compound & symmetry & method & result \\
\hline
BaLa2O7W & P21/c & r²SCAN & band gap pressure coefficient -22.1 meV/GPa; computed dE_g/d ln V 2.26 eV; computed volume deformation potential of the minimum direct band gap 2.44 eV; B 102 GPa \\
O13Ti7 & P-1 & r2SCAN+U & band gap pressure coefficient -20.4 meV/GPa; computed dE_g/d ln V 3.97 eV; logarithmic volume derivative of the magnetic moment 0.26; B 194 GPa \\
6H hexagonal perovskite Ba3Cr2MoO9 & - & r2SCAN+U & band gap pressure coefficient -17.6 meV/GPa; computed dE_g/d ln V 2.46 eV; computed volume deformation potential of the minimum direct band gap 2.25 eV; logarithmic volume derivative of the magnetic moment 0.28; B 140 GPa \\
Ca2GaGeN & P21/m & r²SCAN & band gap pressure coefficient -10.2 meV/GPa; computed dE_g/d ln V 0.60 eV; computed volume deformation potential of the minimum direct band gap 0.87 eV; B 58.5 GPa \\